Simulation summary

the Σ25 (710)[001] symmetric tilt grain boundary in rock-salt TiN was studied in RPBE (remark: not checked against measurements), where its grain boundary energy equals 1.598 J/m².
Within DD-RSH-CAM, La_Y in cubic Y₂O₃ (Ia-3) (on the 8a site with 6 O neighbours at a mean 2.28 Å) (remark: this charge state isn't settled) is found to have a shortest La–O bond length, q = -2 of 2.40 Å and an off-center displacement of La (charge state -2) of 0.17 Å.
Within DFT-r2SCAN, near-interfacial V_O in an amorphous HfO₂/InGa₃Zn₂O₈ bilayer, both layers amorphous (0.2 Å into the amorphous HfO2 from interface 1, at a site bonded to 2 Hf + 1 In, Fermi level at the VBM of amorphous InGa3Zn2O8, against O2 molecules) (remark: one site in one model; not checked against measurements) is found to have an E_form(q = 0) of 4.35 eV.
Within RPBE on rescaled r2SCAN geometries, a freestanding (100) thin film (t = 1.16 nm) of TaP (I4₁md) (7 atomic layers, 300 K, current along [010]) (remark: not checked against measurements) is found to have a width-normalized ballistic conductance of 3.24 G₀/nm, a specific ballistic conductance Gb/A of 0.214 ×10¹⁵ S/m², a ballistic conductance per unit area relative to bulk of 4.25, an electrical conductivity normalized to the bulk value for the same constant relaxation time of 2.58 and a percentage of ballistic conductance carried by majority-spin electrons of 51 %.
Within harmonic transition-state theory on r2SCAN+rVV10//rev-vdW-DF2, the reaction SiCl3* → SiCl2* + Cl* on W(110) (remark: the same calculation in rev-vdW-DF2 missed its lab check on barriers) is found to have a log10(k1/s⁻¹), forward step, T = 200 °C of 11.8, a log10(k1/s⁻¹), forward step, T = 300 °C of 11.9, a log10(k1/s⁻¹), forward step, T = 400 °C of 12.0 and a log10 of the reverse rate constant in s⁻¹ at 300 °C, per site at unit coverages of 3.5.
Ga/F co-substituted polar orthorhombic Hf₀.₅Zr₀.₅O₂, Ga at 3.12% of the cation sublattice and F at 1.56% of the anion sublattice (stress-free, one quasi-random Zr16Hf15GaO63F cell) was studied in r2SCAN+rVV10, where its effective coordination number (ECN) of O equals 3.4, its mean bond length around O equals 2.131 Å, its effective coordination number (ECN) of F equals 2.8 and its mean bond length around F equals 2.187 Å.
Pt migration by the vacancy mechanism in TaSi2 (P6222) (on Ta's site, paired with a vacancy of Ta) was studied in optB86b-vdW on r2SCAN geometries (remark: not checked against measurements; an upper bound; activation energies built on it missed their lab check), where its diffusion barrier along [001] equals 5.47 eV, its upper bound on the 3D migration barrier equals 5.78 eV and its highest transition-state energy among the impurity hops, referenced to the ground-state impurity–vacancy complex equals 1.77 eV.
a free-standing (010) film of 4 cation layers cut from antipolar orthorhombic (Pbca) HfO2 (indexed on a 10.0 × 5.2 × 5.0 Å cell, bare) was studied in r2SCAN+rVV10 (remark: the same calculation in HSE06 missed its lab check; it may have no barrier to the lower form; only metastable; the k-mesh can miss a band edge), where its depth of the bulk valence band maximum below the average of the two surface vacuum levels equals 9.23 eV.
Within harmonic transition-state theory on rev-vdW-DF2, the reaction Al(acac)(CH3)* → Al(acac)* + CH3* on Al-terminated θ-CuAl2(001) (acac: acetylacetonate) (remark: this method missed its lab check on barriers; the surface itself rearranges) is found to have a log10 of the reverse rate constant in s⁻¹ at 300 °C, per site at unit coverages of 7.7.
Sb_Al in AlN (neutral, averaged over directions) was studied in r2SCAN + T-matrix and Boltzmann transport (remark: this method missed its lab check), where its κ_lat(300 K) at a defect concentration of 1×10¹⁷ cm⁻³ equals 341 W m⁻¹ K⁻¹, its lattice thermal conductivity at 300 K for a defect concentration of 1 × 10¹⁸ cm⁻³ equals 320 W m⁻¹ K⁻¹, its lattice thermal conductivity at 300 K for a defect concentration of 1 × 10¹⁹ cm⁻³ equals 240 W m⁻¹ K⁻¹, its κph (T = 300 K, N_def = 1 × 10²⁰ cm⁻³) equals 102 W m⁻¹ K⁻¹ and its kL (300 K, defect conc. 1e21 cm⁻³) equals 26.9 W m⁻¹ K⁻¹.
Within PBE0-D3(BJ)//ωB97X-D3(BJ), the gas-phase dissociative ionization e⁻ + GeF2Br2 → GeFBr2⁺ + F + 2 e⁻ (remark: not checked against measurements) is found to have a thermodynamic energy threshold E_thr at 0 K of 13.46 eV.
Within DFT-PBEsol, wurtzite GaN with Mg on 16.7% of the cation sites and Zr on 16.7% of the cation sites ((0001) film at +2% biaxial strain, one quasi-random Ga32Mg8Zr8N48 cell) (remark: the same calculation in HSE06 missed its lab check) is found to have a calculated VBM–CBM gap (counting any defect levels) of 1.58 eV.
polar orthorhombic (Pca21) Hf0.5Zr0.5O2 with W on 6.25% of the cation sites and compensating vacancies on 3.12% of the cation sites (stress-free, one quasi-random Zr15Hf14W2O64 cell) was studied in DFT-HSE06 (remark: not checked against measurements), where its K_VRH equals 159 GPa and its G_VRH equals 96 GPa.
NH₂* + O* → NH* + OH* on Ru(10-15) was studied in harmonic transition-state theory on rev-vdW-DF2 (remark: this method missed its lab check on barriers), where its log₁₀(k1/s⁻¹), forward step, per site with θ = 1 for each adsorbed reactant, T = 200 °C equals -1.9, its log₁₀(k1/s⁻¹), forward step, per site with θ = 1 for each adsorbed reactant, T = 300 °C equals 0.6, its log₁₀(k1/s⁻¹), forward step, per site with θ = 1 for each adsorbed reactant, T = 400 °C equals 2.4 and its log10 of the reverse rate constant in s⁻¹ at 300 °C, per site at unit coverages equals 3.2.
Within harmonic transition-state theory on r2SCAN+rVV10//rev-vdW-DF2, the reaction ScCl* → Sc* + Cl* on Al/Sc-terminated Al3Sc(111) precovered with 12.1 N per nm² (1.16 nm² cell) (remark: the same calculation in rev-vdW-DF2 missed its lab check on clean surfaces' barriers; the surface itself rearranges; the layer has a lower arrangement that the search missed; the barrier may be too high, as the path starts above the reactants' lowest state; the layer rearranges into a higher form than its reference, and a lower one may exist; may include a further rebuilding of the surface) is found to have a log10(k1/s⁻¹), forward step, T = 200 °C of -2.0, a log10(k1/s⁻¹), forward step, T = 300 °C of 0.6 and a log10(k1/s⁻¹), forward step, T = 400 °C of 2.4.
Within rev-vdW-DF2, Mo(CH2CHCH2)Cp(CO) adsorbed on Mo(321) is found to have a shortest bond between an Mo atom of the adsorbate and an Mo atom of the surface of 2.57 Å, a shortest C–Mo bond length between adsorbate and surface of 2.16 Å, a shortest O–Mo bond length between adsorbate and surface of 2.15 Å, a r_max(C–C), adsorbate-internal bonds of 1.51 Å, a longest Mo-C bond length in the adsorbate of 2.44 Å and a Mo–H bond distance in the adsorbate of 2.14 Å.
Rh substituting for one Ni atom at a depth of 0.2 Å in Al/Ni-terminated NiAl(110) was studied in rev-vdW-DF2 (remark: this method missed its lab check on pure metals), where its E_sub (Rh from Rh(s), Ni to FM Ni(s)) equals -0.71 eV and its segregation energy relative to the equivalent site 4.2 Å below the surface (negative if this site is favored) equals -0.10 eV.
LuRh (Pm-3m) (r2SCAN structure) was studied in DFT-r2SCAN, where its ρ₀λ product (constant mean free path approximation) equals 15.0 ×10⁻¹⁶ Ω m².
Within ωB97M-V/SMD//B3LYP-D4, the cleavage of the Ge–O bond by HCl in water for the Ge(OH)₃-OSi(OH)₃ cluster model of oxidized SiGe (3 further explicit waters, etchant at 1 mol/L, its parts already together, associative path) (remark: this method missed its lab check) is found to have a Gibbs free energy of the product complex relative to the separated reactants at 25 °C of 11.8 kJ/mol.
A Zn atom (bonded to 4 O at 1.89 to 2.02 Å) in non-crystalline In–Ga–Zn oxide with [In]:[Ga]:[Zn] = 2:2:1 (defect-free, quenched sample 4) was studied in LAK on r2SCAN geometries (remark: such values missed their lab check; a learned potential made the glass), where its ⁶⁷Zn NQCC (C_Q) equals -24.4 MHz.
Within r2SCAN+rVV10//rev-vdW-DF2, solid Zr(C7H14NO)4 (C7H14NO has SMILES CC(C)N=C([O-])C(C)C) (molecular crystal, space group P-1, 4 formula units per primitive cell) (remark: the same calculation in rev-vdW-DF2 missed its lab check on differences between like compounds) is found to have a static energy of sublimation ΔE_sub, phonons and molecular vibrations excluded of 162.8 kJ/mol and an enthalpy of sublimation at 298 K, estimated as the static sublimation energy minus 2RT of 157.8 kJ/mol.
Within DFT-r2SCAN, an O atom (bonded to 2 In, 1 Ga and 1 Zn; 2.93 Å from the defect) at an O vacancy (charge +2; the missing O was bonded to 1 In, 1 Ga and 2 Zn; nearest metals Ga at 2.2 Å, In at 2.4 Å, Zn at 2.7 Å, Zn at 2.9 Å and Ga at 3.3 Å) in a-InGaZnO₄ model prepared by cooling at 270 K/ps (remark: such values missed their lab check; a learned potential made the glass; the sign means little, as η is near 1) is found to have a ¹⁷O quadrupolar coupling constant C_Q of -4.24 MHz and a quadrupolar asymmetry parameter ηQ of 0.97.
Ptᵢ in β-Si₃N₄ (charge 0, atom: Pt with 9 N at 2.37 to 2.92 Å and 5 Si at 2.67 to 3.06 Å, part of the defect) was studied in DFT-r2SCAN, where its ground-state Bader charge of Pt equals -0.19 e.
Within transition-state theory on HSE06-D3(BJ)//r2SCAN+rVV10, the reaction O-H* + SiHCl3 → O-SiHCl2* + HCl on a-SiO₂ slab with 4.1 surface OH per nm² (1.45 nm² cell, gas at 10 Pa) (remark: r2SCAN+rVV10 missed its lab check on sticking probabilities; one patch of a glass that a learned potential made; the adsorbed and transition states count from slightly different forms of the surface; the reference surface relaxed to a lower form; the slab has a lower form) is found to have an Arrhenius activation energy of the surface reaction starting from the adsorbed state at 250 °C of 0.86 eV and a log10 of the rate constant from the adsorbed state in s⁻¹ at 250 °C of 2.0.